Compound	Case	Theory	Remark	Core-level In 3d binding-energy shift (relative to its element's mean in the defect-free film) [eV]
amorphous InGaZnO4 quenched at 270 K/ps	In atom (with a share of the trapped electrons; neighbours O at 2.11, 2.19, 2.23 and 2.33 Å; nearest metal Ga at 2.85 Å; 2.25 Å from the defect) at an O vacancy (charge 0; the missing O was bonded to 2 In, 1 Ga and 1 Zn; nearest metals Ga at 1.5 Å, Zn at 2.2 Å, In at 2.3 Å, In at 2.8 Å and Ga at 3.3 Å)	LAK ΔSCF on r2SCAN geometries	not checked against measurements; a learned potential made the glass	-0.25